Calculated properties

At the LDA level, an isolated sheet of FeSe (iron selenide) (remark: doubtful) shows a density of states N(E) averaged over approximately EF ± 0.2 eV of 0.658 states/eV per atom.
According to RPBE, Mn3AlC in Pm-3m (at 2.5 GPa) has a density of states N(E) averaged over approximately EF ± 0.2 eV of 0.803 states/eV per atom, a spin polarization P close to the Fermi level of -41.34 % and a largest on-site spin moment of 1.406 Bohr magnetons. In the lab, Mn3AlC (perovskite type, Pm-3m) at ambient pressure shows an ordered moment of 1.25 μB (for Mn).
At the r2SCAN level, Nb2CS in P6_3/mmc (in the Zr2CS lattice) (remark: doubtful) shows a density of states N(E) averaged over approximately EF ± 0.2 eV of 0.518 states/eV per atom.
At the LDA level, SnSi4C3Ge2 in P3m1 shows a density of states N(E) averaged over approximately EF ± 0.2 eV of 0.188 states/eV per atom.
According to WC, VSSe in P-6m2 (nonmagnetic calculation) has a density of states N(E) averaged over approximately EF ± 0.2 eV of 0.992 states/eV per atom.
According to PBE, Ba2TiMnSb4 in I-4m2 (+2.25% shear strain between [110] and [001]) (remark: doubtful) has a density of states N(E) averaged over approximately EF ± 0.2 eV of 0.523 states/eV per atom, a spin polarization P close to the Fermi level of -79.69 %, a largest on-site spin moment of 3.616 Bohr magnetons, an energy relative to the unstrained structure of 1.200 meV atom⁻¹ and a shear stress τ of 0.558 GPa.
At the revPBE level, AuSn2 in I4/mmm (-1.2% biaxial strain parallel to (001)) (remark: doubtful: the k-mesh, or the interpolation on it, may be too coarse) shows a density of states N(E) averaged over approximately EF ± 0.2 eV of 0.338 states/eV per atom and a mean Fermi speed of 9.900 10⁵ m/s.
According to rVV10, Ge2Si3C3Sn2 in P3m1 has a density of states N(E) averaged over approximately EF ± 0.2 eV of 0.152 states/eV per atom.
According to PBE+D3(BJ), NbReS2Se2 in R3m has a density of states N(E) averaged over approximately EF ± 0.2 eV of 0.666 states/eV per atom.
According to PBE, ZrWC in P3m1 has a density of states N(E) averaged over approximately EF ± 0.2 eV of 0.516 states/eV per atom, a mean Fermi speed of 2.052 10⁵ m/s, a G_VRH of 81.62 GPa, an E_VRH of 217.8 GPa, an elastic constant C11 of 379.4 GPa and an elastic constant C12 of 145.2 GPa.
At the RPBE level, Ga2NP in P-6m2 (remark: doubtful) shows a density of states N(E) averaged over approximately EF ± 0.2 eV of 0.057 states/eV per atom.
At the PBE level, ZrSi (zirconium monosilicide) in Cmmm shows a density of states N(E) averaged over approximately EF ± 0.2 eV of 0.456 states/eV per atom.
At the PBE level, TiAg3 in Pm-3m shows a density of states N(E) averaged over approximately EF ± 0.2 eV of 1.383 states/eV per atom, a mean Fermi speed of 2.441 10⁵ m/s, a spin polarization P close to the Fermi level of 56.72 %, a G_VRH of 16.88 GPa, an E_VRH of 47.73 GPa and an elastic constant C11 of 97.98 GPa.
At the PBE level, Ta2Nb2TiC5 in Cm (-2.4% biaxial strain parallel to (010)) shows a density of states N(E) averaged over approximately EF ± 0.2 eV of 0.310 states/eV per atom, an energy relative to the unstrained structure of 26.98 meV atom⁻¹ and an average of the two in-plane principal stresses (tension taken as positive) of -16.59 GPa.
According to vdW-DF-C09, HfTiN in Cmmm (-1.5% biaxial strain parallel to (001)) has a density of states N(E) averaged over approximately EF ± 0.2 eV of 0.452 states/eV per atom.
At the WC level, NbCo2Ru in P4/mmm shows a density of states N(E) averaged over approximately EF ± 0.2 eV of 1.032 states/eV per atom and a mean Fermi speed of 3.294 10⁵ m/s.